Calculated properties

WC gives the (11-20) surface of RuCoCu2Al6 in P3m1 (6.1 Å film) (remark: doubtful: it includes the strain energy of another functional's geometry) a specific surface energy of 1.83 J m-2.
HSEsol gives Al2GaAs3 in P63mc, No. 186 a theoretical direct gap Eg,dir of 1.822 eV.